Computed values

According to DFT-HSE06, AgFeSnSe4 (space group Imma) (remark: doubtful) has a computed energy band gap of 0.3 eV.
According to HLE17, niobium selenide (Nb2Se5) (space group Pmma, orthorhombic) has a computed energy band gap of 0.0 eV.
At the DFT-HSE06 level, Pd3Fe7 intermetallic (space group C2/m, monoclinic) shows a computed energy band gap of 0.0 eV.
According to DFT-HSE06, ordered Ga0.2Al0.8N (space group I4/m, tetragonal) has a computed energy band gap of 4.9 eV.
At the DFT-HSE06 level, magnesium tantalum sulfide (MgTa2S4) (space group Imm2, orthorhombic) shows a computed energy band gap of 0.5 eV.
According to DFT-HSE06, IrNiCu2 intermetallic (space group C2/m, monoclinic) (-1% biaxial strain in the (100) plane) has a computed energy band gap of 0.0 eV.
According to DFT-PBEsol, RuNi2Cu2 intermetallic (space group Imm2, orthorhombic) has a computed energy band gap of 0.0 eV.
At the DFT (LDA) level, an ultrathin sheet of zirconium dioxide shows a computed energy band gap of 4.5 eV.
At the DFT-HSE06 level, GaAl5N5Sb (space group P3m1) (+2.25% biaxial strain in the (0001) plane) shows a computed energy band gap of 0.0 eV.
At the DFT-HSE06 level, mercury antimonide (HgSb2) (space group P-3m1, trigonal) shows a computed energy band gap of 0.0 eV.
At the PBEsol+DMFT level, copper iron zirconium sulfide (Cu6Fe2ZrS8) (space group P-4m2, tetragonal) (remark: not the ground state) shows a computed energy band gap of 0.0 eV.
According to DD-RSH-CAM, Mg4Zn4S7Se (space group P3m1) (+1.5% biaxial strain in the (10-10) plane) has a computed energy band gap of 3.6 eV.